Compound; Space group; Case; Theory; Result
cobalt (Co); P63/mmc, no. 194; (0001) equi-biaxial tensile straining with free Poisson relaxation perpendicular to the plane; r²SCAN; "mean in-plane Cauchy stress at a biaxial strain of 0.8% 3.79 GPa; mean in-plane Cauchy stress at a biaxial strain of 2% 8.78 GPa; mean in-plane Cauchy stress at a biaxial strain of 4% 15.3 GPa; mean in-plane Cauchy stress at a biaxial strain of 6% 19.0 GPa; mean in-plane Cauchy stress at a biaxial strain of 8% 20.6 GPa; mean in-plane Cauchy stress at a biaxial strain of 8.5% 20.9 GPa"
indium(III) arsenide (InAs); F-43m, no. 216; (100) equi-biaxial tensile straining with free Poisson relaxation perpendicular to the plane; PBEsol; "mean in-plane Cauchy stress at a biaxial strain of 12% 5.91 GPa; mean in-plane Cauchy stress at a biaxial strain of 14% 6.42 GPa; mean in-plane Cauchy stress at a biaxial strain of 15.5% 6.58 GPa; mean in-plane Cauchy stress at a biaxial strain of 16% 6.56 GPa; mean in-plane Cauchy stress at a biaxial strain of 17% 6.40 GPa; mean in-plane Cauchy stress at a biaxial strain of 18% 6.25 GPa"